Simulation summary

1. regular Si-Si bond with added 2 F near the interface of nitrided SiO2 on Si(001), 1.2 Å from interface 1 on the Si side: HSE (remark: one site in one model; not checked against measurements) binding energy of 2 F relative to free atoms (positive = bound), in charge state 0 before and after 9.17 eV, binding energy (positive if bound) relative to 2 free F atoms (Fermi level at the VBM of Si) 9.17 eV, binding energy (positive if bound) relative to 2 free F atoms (Fermi level at mid-gap of Si) 9.17 eV, binding energy (positive if bound) relative to 2 free F atoms (Fermi level at the CBM of Si) 9.17 eV
2. a-InGaZnO (In:Ga:Zn = 2:2:1), O atom (bonded to 1 In, 1 Ga and 1 Zn at 1.80 to 2.15 Å), quenched, defect-free, sample ID 7: LAK on r2SCAN geometries (remark: such values missed their lab check; a learned potential made the glass; the sign means little, as η is near 1) ¹⁷O C_Q 4.45 MHz
3. gallium zinc oxide (amorphous, 1 Ga per 1 Zn), O atom (bonded to 1 Ga and 2 Zn; 3.65 Å from the defect) at interstitial H (charge -1; as H on metal; nearest metals Ga at 1.6 Å, Zn at 2.4 Å, Ga at 3.0 Å, Ga at 3.2 Å and Zn at 3.3 Å): r²SCAN (remark: such values missed their lab check; a learned potential made the glass; usually not the lowest form at this charge) ¹⁷O C_Q 5.11 MHz, electric-field-gradient (EFG) asymmetry η 0.20
4. amorphous In-Ga-Zn oxide (In:Ga:Zn = 2:1:2), Ga atom (bonded to 5 O at 1.81 to 2.13 Å), defect-free, quenched sample 2: r2SCAN with semicore states (remark: such values missed their lab check; a learned potential made the glass) ⁷¹Ga C_Q 25.8 MHz